Computed values

According to r2SCAN+U, Ba$_{3}$MnSb$_{2}$O$_{9}$ (No. 15) (absolute temperature 300 K) has a median MFP of heat-carrying phonons of 5.8 nm, a median v$_{g}$ (heat carriers) of 2.3 km s⁻¹ and a thermal-conductivity-weighted median phonon lifetime of 2.8 ps. According to r2SCAN+rVV10, Sr$_{2}$SnSbAs (No. 11) (absolute temperature 600 K) has a median MFP of heat-carrying phonons of 14 nm, a median v$_{g}$ (heat carriers) of 1.6 km s⁻¹ and a thermal-conductivity-weighted median phonon lifetime of 7.9 ps. According to r2SCAN meta-GGA, VIrGe (No. 216) (absolute temperature 300 K) has a median MFP of heat-carrying phonons of 99 nm, a median v$_{g}$ (heat carriers) of 2.5 km s⁻¹ and a thermal-conductivity-weighted median phonon lifetime of 38 ps. At the r2SCAN+U level, calcium-ferrite-type CaCr$_{2}$O$_{4}$ (absolute temperature 600 K) shows a median MFP of heat-carrying phonons of 19 nm, a median v$_{g}$ (heat carriers) of 4.5 km s⁻¹ and a thermal-conductivity-weighted median phonon lifetime of 3.5 ps. According to r2SCAN meta-GGA, Ba$_{3}$Pt$_{2}$O$_{9}$ (No. 167) (absolute temperature 600 K) has a median MFP of heat-carrying phonons of 6.9 nm, a median v$_{g}$ (heat carriers) of 2.0 km s⁻¹ and a thermal-conductivity-weighted median phonon lifetime of 3.5 ps. According to r2SCAN meta-GGA, Sr2InAlO5 (Cmc21) (at 600 K) has a median MFP of heat-carrying phonons of 6.9 nm, a median v$_{g}$ (heat carriers) of 2.8 km s⁻¹ and a thermal-conductivity-weighted median phonon lifetime of 2.8 ps. According to r2SCAN+rVV10, K$_{3}$BiTe$_{3}$ (No. 198) (absolute temperature 300 K) has a median MFP of heat-carrying phonons of 16 nm, a median v$_{g}$ (heat carriers) of 1.1 km s⁻¹ and a thermal-conductivity-weighted median phonon lifetime of 12 ps. According to r2SCAN meta-GGA, Mg2PN3 (Cmc21) (at 600 K) has a median MFP of heat-carrying phonons of 32 nm, a median v$_{g}$ (heat carriers) of 5.4 km s⁻¹ and a thermal-conductivity-weighted median phonon lifetime of 5.7 ps. According to r2SCAN meta-GGA, KFe$_{2}$Se$_{3}$ (No. 63) (absolute temperature 300 K) has a median MFP of heat-carrying phonons of 2.6 nm, a median v$_{g}$ (heat carriers) of 1.3 km s⁻¹ and a thermal-conductivity-weighted median phonon lifetime of 2.0 ps. According to r2SCAN+U, orthorhombic LaFeO3 (Pnma) (at 300 K) has a median MFP of heat-carrying phonons of 62 nm, a median v$_{g}$ (heat carriers) of 3.0 km s⁻¹ and a thermal-conductivity-weighted median phonon lifetime of 16 ps. According to r2SCAN+U, NiRhTaO6 (P42nm) (at 600 K) has a median MFP of heat-carrying phonons of 29 nm, a median v$_{g}$ (heat carriers) of 3.3 km s⁻¹ and a thermal-conductivity-weighted median phonon lifetime of 7.0 ps. At the r2SCAN+U level, Ba2V(BO3)2 (C2/m) (at 600 K) shows a median MFP of heat-carrying phonons of 4.1 nm, a median v$_{g}$ (heat carriers) of 2.4 km s⁻¹ and a thermal-conductivity-weighted median phonon lifetime of 1.5 ps.